DFT results

Formula & Symmetry & Theory & Result & lab value \\
\hline
CuAlSiTe4 & Pc & hybrid DFT (HSE06) & calculated direct band gap 1.35 eV & - \\
orthorhombic Sc$_{2}$LuSbO$_{7}$ & Cmcm, no. 63 & hybrid DFT (HSE06) & calculated direct band gap 5.51 eV; calculated fundamental gap including spin–orbit effects 5.27 eV & - \\
Tl3AsSe3 & R3m & hybrid DFT (HSE06) & calculated direct band gap 1.39 eV & band gap 1.3 eV \\
rhombohedral Zn$_{2}$Mg$_{4}$As$_{2}$Te$_{3}$ & R-3m, no. 166 & hybrid DFT (HSE06) & calculated direct band gap 1.68 eV & - \\